Task: estimate the transition-state theory on r2SCAN on r2SCAN+rVV10 geometries result for one CO2 molecule in amorphous organosilicate dielectric (SiCOH) averaging 0.67 methyl groups per silicon atom (simulated as Si27C18O45H54) (remark: not checked against measurements; the glass is a bond-switching model; uncertain by an order of magnitude or more; a real film may be far more permeable; in some cells one of the path's saddles is unconfirmed, so the barrier may be too low, or a lower path may be missing, or what the saddle joins is unconfirmed, or the top is approximate, as no saddle converged).
Answer: 5-cell median of log₁₀ permeability at 25 °C in the dilute limit, with permeability in mol·m/(m²·s·Pa) -20.2, 5-cell median of log₁₀ permeability at 200 °C in the dilute limit, with permeability in mol·m/(m²·s·Pa) -18.3 and 5-cell median of log₁₀ permeability at 400 °C in the dilute limit, with permeability in mol·m/(m²·s·Pa) -17.2

Task: estimate the transition-state theory on r2SCAN on r2SCAN+rVV10 geometries result for one HCl molecule in SiO2 in the amorphous state (remark: not checked against measurements; a learned potential made the glass; may hold only below about 10^5 Pa; uncertain by an order of magnitude or more; a real film may be far more permeable).
Answer: 5-cell median of log₁₀ permeability at 25 °C in the dilute limit, with permeability in mol·m/(m²·s·Pa) -41.4

Task: estimate the transition-state theory on r2SCAN+rVV10 result for one Kr atom in amorphous SiC:H with a hydrogen content of 42 at.% (simulation cell Si40C44H60) (remark: not checked against measurements; the glass is a bond-switching model; uncertain by an order of magnitude or more; a real film may be far more permeable).
Answer: 5-cell median of log₁₀ permeability at 25 °C in the dilute limit, with permeability in mol·m/(m²·s·Pa) -61.9, 5-cell median of log₁₀ permeability at 200 °C in the dilute limit, with permeability in mol·m/(m²·s·Pa) -44.3 and 5-cell median of log₁₀ permeability at 400 °C in the dilute limit, with permeability in mol·m/(m²·s·Pa) -35.4

Q: What does transition-state theory on r2SCAN+rVV10 give for one NH3 molecule in OSG (SiCOH) with one methyl group per Si atom (modeled as Si22C22O33H66) (remark: not checked against measurements; the glass is a bond-switching model; uncertain by an order of magnitude or more; a real film may be far more permeable; in some cells what the saddle joins is unconfirmed, or the barrier is only a lower bound for its path, or a lower path may be missing, or one of the path's saddles is unconfirmed, so the barrier may be too low, or the top is approximate, as no saddle converged, or the gas only turns or shifts at the saddle)?
A: The 5-cell median of log₁₀ permeability at 25 °C in the dilute limit, with permeability in mol·m/(m²·s·Pa) is -15.5, the 5-cell median of log₁₀ permeability at 200 °C in the dilute limit, with permeability in mol·m/(m²·s·Pa) is -15.3 and the 5-cell median of log₁₀ permeability at 400 °C in the dilute limit, with permeability in mol·m/(m²·s·Pa) is -15.1.

Q: What does transition-state theory on r2SCAN+rVV10 give for one CH4 molecule in borophosphosilicate glass with three B and two P to 14 Si (modelled as Si28B6P4O75) (at one cell's bottleneck, in a ring of 5 Si, 1 B, 1 P and 7 O atoms, centred 1.93 Å from the nearest atom of the undisturbed glass, closest contact H to O 2.10 Å) (remark: not checked against measurements; the glass is a bond-switching model; uncertain by an order of magnitude or more; a real film may be far more permeable)?
A: The log₁₀[P/(mol m⁻¹ s⁻¹ Pa⁻¹)] (that cell, dilute gas, 25 °C) is -38.5, the log₁₀[P/(mol m⁻¹ s⁻¹ Pa⁻¹)] (that cell, dilute gas, 200 °C) is -29.8, the log₁₀[P/(mol m⁻¹ s⁻¹ Pa⁻¹)] (that cell, dilute gas, 400 °C) is -25.3 and the log₁₀[P/(mol m⁻¹ s⁻¹ Pa⁻¹)] (that cell, dilute gas, 900 °C) is -20.7.

Q: What does transition-state theory on PBE0-D3(BJ) on r2SCAN+rVV10 geometries give for one CO2 molecule in amorphous SiBCN with 8% H (modelled as Si28B24N54C8H10) (remark: not checked against measurements; the glass is a bond-switching model; may hold only below about 10^3 Pa; for the intact gas, which may also react with the glass; may be too low, as a cell with no path isn't counted; uncertain by an order of magnitude or more; a real film may be far more permeable; in some cells the gas reacts beyond the saddle)?
A: The 3-cell median of log₁₀ permeability at 25 °C in the dilute limit, with permeability in mol·m/(m²·s·Pa) is -29.7.

Q: What does transition-state theory on r2SCAN+rVV10 give for one HCl molecule in H-containing amorphous SiOCN (11 at.% H, simulated as Si40O40N18C10H14) (remark: not checked against measurements; the glass is a bond-switching model; for the intact gas, which may also react with the glass; uncertain by an order of magnitude or more; a real film may be far more permeable)?
A: The 5-cell median of log₁₀ permeability at 200 °C in the dilute limit, with permeability in mol·m/(m²·s·Pa) is -27.4 and the 5-cell median of log₁₀ permeability at 400 °C in the dilute limit, with permeability in mol·m/(m²·s·Pa) is -23.8.

Q: What does transition-state theory on r2SCAN+rVV10 give for one NH3 molecule in OH-containing amorphous SiO2 (OH/Si molar ratio 1/6, cell composition Si36O75H6) (at one cell's bottleneck, in a ring of 11 Si and 11 O atoms, centred 2.04 Å from the nearest atom of the undisturbed glass, closest contact H to O 2.18 Å) (remark: not checked against measurements; the glass is a bond-switching model; one of the path's saddles is unconfirmed, so the barrier may be too low; a lower path may be missing; uncertain by an order of magnitude or more; a real film may be far more permeable)?
A: The log₁₀[P/(mol m⁻¹ s⁻¹ Pa⁻¹)] (that cell, dilute gas, 200 °C) is -14.1 and the log₁₀[P/(mol m⁻¹ s⁻¹ Pa⁻¹)] (that cell, dilute gas, 400 °C) is -14.1.

Q: What does transition-state theory on r2SCAN+rVV10 give for one Kr atom in fluorine-doped silicate glass (SiOF) with 7 at% F (Si36F8O68 supercell) (at one cell's bottleneck, in a ring of 11 Si and 11 O atoms, centred 1.65 Å from the nearest atom of the undisturbed glass, closest contact Kr to F 2.71 Å) (remark: not checked against measurements; the glass is a bond-switching model; may hold only below about 10^5 Pa; uncertain by an order of magnitude or more; a real film may be far more permeable)?
A: The log₁₀[P/(mol m⁻¹ s⁻¹ Pa⁻¹)] (that cell, dilute gas, 25 °C) is -37.3.